Computed values

Calculations on NaAlSe2 (space group I4/mcm) with r2SCAN meta-GGA yield a net magnetization of 0.00 μ_B/atom.
Calculations on LiMgScTe3 (space group P6_322) with r2SCAN+rVV10 yield a net magnetization of 0.00 μ_B/atom.
Calculations on Ga8P8H3Cl3 (space group C2/m) with r2SCAN+rVV10 yield a theoretical VBM–CBM gap of 1.84 eV.
With r2SCAN meta-GGA, we obtain for NaLiPt4Al8 (space group R-3m) a volume per atom of 16.8 Å^3/atom.